* decomposition step of surface-bound cyclic C(CH$_{2}$CH$_{3}$)CH$_{2}$CH$_{2}$CH$_{2}$CH$_{2}$CH to cyclic C(CH$_{2}$CH$_{3}$)CH$_{2}$CH$_{2}$CH$_{2}$CHCH plus adsorbed H on Ru(10-11): r2SCAN+rVV10//rev-vdW-DF2 (remark: not checked against measurements) reaction energy (each species adsorbed separately) -0.80 eV
* CH$_{3}$F* → CH$_{3}$* + F* on Mo(321): RPBE//rev-vdW-DF2 (remark: not checked against measurements) reaction energy (each species adsorbed separately) -2.78 eV
* bare TiN(100) slab, reaction MoCl5 → MoCl4* + Cl* at a full inhibitor layer of thiophene (bound by thiophene → C4H3S* + ½ H2; 3.9 per nm²), 1.78 nm² cell: optB88-vdW//r2SCAN+rVV10 (remark: not checked against measurements) reaction energy (from the separated reactants to the adsorbed products) -1.68 eV
* the reaction CHC* → CH* + C* on Si-terminated hexagonal MoSi2(10-11): rev-vdW-DF2 (remark: not checked against measurements) reaction energy (each species adsorbed separately) 0.25 eV
* Co(PF$_{3}$)$_{2}$(ads) → Co(PF$_{3}$)(ads) + PF$_{3}$(ads) on CoSi$_{2}$(111) with Si termination: optB88-vdW//rev-vdW-DF2 (remark: this method puts whole depositions too far uphill) reaction energy (each species adsorbed separately) -0.70 eV
* reaction Rh(EtCp)(chd)* + O* → Rh(EtCp)* + cyclo[CH(O)CHCH2CH2CHCH]* on Rh(211), chd: 1,3-cyclohexadiene: optB88-vdW//rev-vdW-DF2 (remark: this method puts whole depositions too far uphill) reaction energy (each species adsorbed separately) -0.41 eV
* cleavage of iodine from surface-bound SiFI, with SiF and I both staying adsorbed, on NbSi$_{2}$(10-12) terminated by silicon: RPBE//rev-vdW-DF2 (remark: not checked against measurements) reaction energy (each species adsorbed separately) -0.96 eV
* ligand dissociation AlH(acac)* → acac* + AlH* on the (111) facet of Cu, acac: acetylacetonate: r2SCAN+rVV10//rev-vdW-DF2 (remark: this method puts whole depositions too far uphill) reaction energy (each species adsorbed separately) 1.96 eV
* hydroxylated monoclinic ZrO$_{2}$(-111) with 4.5 bridging OH nm⁻², reaction C2H3O2* + H2O → AcOH + OH* at a full inhibitor layer of acetic acid (bound by AcOH + OH* → C2H3O2* + H2O; 4.5 per nm²), 1.33 nm² cell: ωB97M-V//r2SCAN+rVV10 (remark: r2SCAN+rVV10 missed its lab check on layers' densities and losses) reaction energy (from the separated reactants to the adsorbed products) 0.13 eV, reaction energy (from the separated reactants to the separated products) 1.24 eV, desorption energy of the gaseous product 1.11 eV
* methylated amorphous SiO2 (a model of SiOCH), with 2.8 Si-CH3 and 1.4 OH per nm², carrying the product of O-H* + Ru(cymene)(chd) → O-Ru(cymene)(chd·H)*, reaction Ru(cymene)(chd·H)* + H2 → RuH(cymene)(chd·H)* + H* (with that H on an atom that held the fragment), 1.45 nm² cell: HSE06-D3(BJ)//r2SCAN+rVV10 (remark: not checked against measurements; a product has no bond to the surface, and might desorb; one patch of a glass that a learned potential made; other bonds change too; the slab may have a lower form) reaction energy (from the separated reactants to the adsorbed products) -0.77 eV
* bare NiSi(010) surface, indexed in Pnma with b as the shortest axis, reaction MoOCl4 → MoOCl3* + Cl*, 1.13 nm² cell: RPBE//r2SCAN+rVV10 (remark: not checked against measurements; a structure isn't fully relaxed; the slab has a lower form) reaction energy (from the separated reactants to the adsorbed products, with the surface annealed) -2.55 eV
* bare W(110), reaction MoF6 → MoF5* + F* at a full inhibitor layer of acetic acid (bound by AcOH → C2H3O2* + ½ H2; 7.4 per nm²), 1.48 nm² cell: rev-vdW-DF2//r2SCAN+rVV10 (remark: not checked against measurements; the inhibitors move aside, over an unknown barrier) reaction energy (from the separated reactants to the adsorbed products) -0.04 eV
* cleavage of hydrogen from surface-bound CH$_{2}$NH, with CHNH and H both staying adsorbed, on Mo$_{5}$Si$_{3}$(110) terminated by silicon: rev-vdW-DF2 (remark: not checked against measurements) reaction energy (each species adsorbed separately) 0.19 eV
* Cu2O(100) with 5.6 bridging OH per nm² (a model of copper's native oxide), reaction Mo(cht)(CO)3 → C10H7MoO3* + H* (by C-H scission; Mo(cht)(CO)3 = tricarbonyl(cycloheptatriene)molybdenum), 1.43 nm² cell: optB88-vdW//r2SCAN+rVV10 (remark: not checked against measurements) reaction energy (from the separated reactants to the adsorbed products) 0.35 eV
* Al(C$_{2}$H$_{5}$)F$_{2}$(a) → AlF$_{2}$(a) + C$_{2}$H$_{5}$(a), IrAl(110), Al/Ir termination: optB88-vdW//rev-vdW-DF2 (remark: this method puts whole depositions too far uphill) reaction energy (each species adsorbed separately) -0.06 eV
* the reaction MoO2(NH2)Br* → MoO2Br* + NH2* on Mo/N-terminated β-Mo2N(001): rev-vdW-DF2 (remark: this method puts whole depositions too far uphill) reaction energy (each species adsorbed separately) 0.77 eV
* reaction Cu(dmap)* + H* → Cu* + Hdmap* on Al-terminated θ-CuAl2(001), Hdmap: 1-dimethylamino-2-propanol, dmap: 1-dimethylamino-2-propoxide: r2SCAN+rVV10//rev-vdW-DF2 (remark: this method puts whole depositions too far uphill; the surface itself rearranges) reaction energy (each species adsorbed separately) 1.19 eV
* elementary step CH$_{2}$CHCH* → CH$_{2}$CHC* + H* at the Co/Si-terminated (100) surface of CoSi: RPBE//rev-vdW-DF2 (remark: not checked against measurements) reaction energy (each species adsorbed separately) 0.59 eV
* reaction ScCl* → Sc* + Cl* on Sc/Si-terminated ScSi(010) (axes c < a < b): RPBE//rev-vdW-DF2 (remark: this method puts whole depositions too far uphill; the program warned about an electronic state) reaction energy (each species adsorbed separately) 0.58 eV
* the reaction AlH(CH2CHCH2)* → Al(CH2CHCH2)* + H* on Al/Co-terminated CoAl(110): optB88-vdW//rev-vdW-DF2 (remark: this method puts whole depositions too far uphill) reaction energy (each species adsorbed separately) -0.49 eV
* Pt(CH$_{2}$CHCH$_{2}$)* → Pt(CH$_{2}$CHCH)* + H* on Pt(111): rev-vdW-DF2 (remark: this method puts whole depositions too far uphill) reaction energy (each species adsorbed separately) 0.24 eV
* the reaction SiHCH3* → SiCH3* + H* on Si-terminated MnP-type RhSi(011) (axes b < a < c): RPBE//rev-vdW-DF2 (remark: not checked against measurements) reaction energy (each species adsorbed separately) -0.18 eV
* Al(CH$_{3}$)$_{2}$I(ads) → Al(CH$_{3}$)I(ads) + CH$_{3}$(ads) on Al$_{3}$Ta(110) with Al termination: rev-vdW-DF2 (remark: this method puts whole depositions too far uphill) reaction energy (each species adsorbed separately) 0.22 eV
* non-crystalline Al$_{2}$O$_{3}$ with 7.2 surface OH groups per square nanometer, reaction O-H* + MoCl5 → O-MoCl4* + HCl at a full inhibitor layer of butyl(dimethylamino)dimethylsilane (bound by SiMe2(nBu)(NMe2) + H* → SiC6H15* + C2H7N; 2.7 per nm²), 1.11 nm² cell: HSE06-D3(BJ)//r2SCAN+rVV10 (remark: not checked against measurements; one patch of a glass that a learned potential made; the slab has a lower form) reaction energy (from the separated reactants to the separated products) 1.45 eV
* reaction NH* + O* → OH* + N* on N-terminated ε-TaN(10-11): rev-vdW-DF2 (remark: not checked against measurements) reaction energy (each species adsorbed separately) 1.06 eV
* non-crystalline HfO$_{2}$ with 6.7 surface OH groups per square nanometer, reaction O-H* + Hf(MeCp)2Me(OMe) → O-Hf(MeCp)2(OMe)* + CH4 (Hf(MeCp)2Me(OMe) = methoxo(methyl)bis(methylcyclopentadienyl)hafnium) at a full inhibitor layer of bis(dimethylamino)dimethylsilane (bound by SiMe2(NMe2)2 + H* → SiC4H12N* + C2H7N; 1.7 per nm²), 1.19 nm² cell: optB88-vdW//r2SCAN+rVV10 (remark: not checked against measurements; a surface atom is drawn up, over an unknown barrier; one patch of a glass that a learned potential made) reaction energy (from the separated reactants to the adsorbed products) -1.39 eV
* detachment of PF$_{3}$ from surface-bound Ir(PF$_{3}$), with both PF$_{3}$ and Ir staying adsorbed, on Ir(111): rev-vdW-DF2 (remark: this method puts whole depositions too far uphill) reaction energy (each species adsorbed separately) -0.04 eV
* RhCl* → Rh* + Cl* step on the mixed Al–Rh-terminated RhAl(110) slab: optB88-vdW//rev-vdW-DF2 (remark: this method puts whole depositions too far uphill) reaction energy (each species adsorbed separately) -0.09 eV
* non-crystalline TiO$_{2}$ with 4.1 surface OH groups per square nanometer, reaction [C2H5O]* + MoO2Cl2 → Cl* + [C2H5O]MoO2Cl at a full inhibitor layer of ethanol (bound by EtOH + OH* → C2H5O* + H2O; 4.1 per nm²), 1.46 nm² cell: r2SCAN+rVV10 (remark: not checked against measurements; one patch of a glass that a learned potential made) reaction energy (from the separated reactants to the separated products) 0.00 eV
* AlH$_{2}$(CH$_{2}$CHCH$_{2}$)(a) → AlH$_{2}$(a) + CH$_{2}$CHCH$_{2}$(a), NiAl(110), Al/Ni termination: r2SCAN+rVV10//rev-vdW-DF2 (remark: this method puts whole depositions too far uphill) reaction energy (each species adsorbed separately) 0.25 eV